crystal, symmetry, system, theory, remark, result, expt.
GaAl5As5Sb, Pm, "arsenic-site selenium (site 5 of 5), substitution level 1/20", r²SCAN+D3(BJ), -, calculated widest band gap in the vicinity of the Fermi level 1.076 eV; calculated energy of the lowest unoccupied state relative to the highest occupied state 0.000 eV, -
BaRuO3, P6_3mc, "ruthenium-site iron, 16.7% Fe doping", HSE06, "doubtful: the cells may be in different spin or electronic states, so their differences needn't come from the stated change", density of electronic states g(E) within roughly 0.4 eV on either side of the Fermi level 0.009 states/eV per atom, -
Ba3Zn2Ge4, C2/m, -, PET-OMat-S (machine-learned potential), -, formation enthalpy -0.5 eV atom⁻¹, -
A15 Ti3Au, -, "gold-site vanadium, substitution level 1/8", PET-OMAD-S (machine-learned potential), -, substitutional energy 1.9 eV, -
Mg3CdZn2O6, C222, -, r2SCAN, -, cell length a 4.670 Å; unit cell dimension b 13.88 Å; lattice parameter c 4.617 Å, -
Co10CuNi, Cm, -, OFR2, doubtful: it includes the strain energy of another functional's geometry, formation enthalpy 0.0 eV atom⁻¹, -
Ba2CuGeSi2, Fmmm, -, r2SCAN, -, cell length a 8.425 Å; unit cell dimension b 10.05 Å; lattice parameter c 14.59 Å, -
SrAgO2, C2/m, -, PBEsol, -, formation enthalpy -1.6 eV atom⁻¹, -
ZrRu17, P-6m2, pair in the far arrangement, r2SCAN, -, density of electronic states g(E) within roughly 0.4 eV on either side of the Fermi level 0.858 states/eV per atom, -
(100) CoSi surface, Pnma, 5.3 Å slab, rMS-RPBEl, -, density of electronic states g(E) within roughly 0.2 eV on either side of the Fermi level 0.458 states/eV per atom; electron spin polarization in an energy window around EF -24.44 %; highest spin magnetic moment among all atomic sites 1.144 Bohr magnetons, -
CuAl4, I4/mmm, "neutral hydrogen interstitial defect, calculated in a cell of 25 atoms", LDA+U, "doubtful: the k-mesh, or the interpolation on it, may be too coarse", density of electronic states g(E) within roughly 0.4 eV on either side of the Fermi level 0.311 states/eV per atom, -
ordered W0.75Mo0.25Se1.75Te0.25, Pm, -, rVV10, -, calculated widest band gap in the vicinity of the Fermi level 0.800 eV; calculated energy of the lowest unoccupied state relative to the highest occupied state 0.800 eV, -
K2MnCl4Br2, I4/mmm, "(101) surface, 17.0 Å film", r2SCAN, -, magnetic moment per atom 0.3 Bohr magnetons per atom, -
HfTi2Te6, P-31m, -, PET-MAD-S 1.6 (machine-learned potential), doubtful: it includes the strain energy of another functional's geometry, formation enthalpy -0.9 eV atom⁻¹, -
MgYAg6, C2/m, -, LDA, -, density of electronic states g(E) within roughly 0.4 eV on either side of the Fermi level 0.387 states/eV per atom, -
Sr2MgGa3Sn4, C222, "neutral vacancy on the gallium sublattice (5-fold site), 30-atom host supercell, chemical potentials taken from the elemental phases", PET-OMAD-S (machine-learned potential), doubtful, E_f 0.0 eV, -
inverse Heusler Fe2CoSi, F-43m, -, PBEsol+SOC, -, density of electronic states g(E) within roughly 0.2 eV on either side of the Fermi level 0.423 states/eV per atom; highest spin magnetic moment among all atomic sites 2.604 Bohr magnetons; largest single-atom μ_orb (magnitude) 0.048 Bohr magnetons, -
Ca2Pd3NiAs4, P-4m2, -, r2SCAN, -, cell length a 4.279 Å; lattice parameter c 10.12 Å, -
Cu3AgZn2Si2S8, C2, -, HSE06, -, "E_mix (ref. Cu2ZnSiS4 and Ag2ZnSiS4, both I-4) 16.48 meV/atom", -
ordered LaP0.25Sb0.5As0.25, Cmmm, -, SevenNet-l3i5 (machine-learned potential), -, S-wave velocity of the polycrystalline material 2.249 km s⁻¹; Debye temperature derived from elastic moduli 235.0 K, -
orthorhombic SnS, Pnma, "tin-site beryllium, substitution level 1/16", HSE06, -, substitutional energy -0.6 eV, -
(110) RbTlS surface, C2/m, 16.8 Å slab, MS1, doubtful: it includes the strain energy of another functional's geometry, surface energy γ 0.2 J/m^2, -
ordered Nb2In0.5Ga0.5C, P-6m2, "neutral vacancy on the carbon sublattice, 32-atom host supercell, chemical potentials taken from the elemental phases", MACE-MPA-0 (machine-learned potential), -, E_f 2.4 eV, -
Nb2B3, Cmcm, "niobium-site nickel (12-fold site), 12.5% Ni doping", r2SCAN, -, density of electronic states g(E) within roughly 0.4 eV on either side of the Fermi level 0.278 states/eV per atom, -
(100) ordered FrBr0.8I0.2 surface, Immm, 5.2 Å slab, HSEsol, doubtful: it includes the strain energy of another functional's geometry, surface energy γ 0.1 J/m^2, -
SrRh2Ga2, P4/nmm, -, PBEsol, -, formation enthalpy -0.7 eV atom⁻¹, -
ZnMoF6, C2/m, -, r2SCAN, -, highest spin magnetic moment among all atomic sites 1.257 Bohr magnetons, -
(001) Pd2Al surface, Pnma, 7.8 Å slab, mTASK, -, WF 4.0 eV, -
K4H3F, I4/mmm, "(100) surface, 11.0 Å film", PBEsol, -, conduction band minimum below the vacuum level 0.7 eV, -
Ca4HfNb3N8, R-3m, "neutral N vacancy (next to 3 Ca and 3 Nb), 32-atom cell", r²SCAN+SOC, -, density of electronic states g(E) within roughly 0.4 eV on either side of the Fermi level 0.309 states/eV per atom, -
(11-20) C40 VSi2 surface, P6_222, 5.3 Å slab, PBEsol, -, WF 4.4 eV, VSi2 (P6222): work function = 3.2 eV (298 K)
(110) BaAu2Al3 surface, C2/m, 4.2 Å slab, r2SCAN, -, surface energy γ 0.8 J/m^2, -